First-principles data

AgSb2Te4 (space group R-3m) by HSE06+D3(BJ) → calculated band gap 0.00 eV
CdAlSbS (11-20) surface (space group R3m, #160), slab thickness = 8.5 Å by DFT (PBEsol) → electron affinity 3.92 eV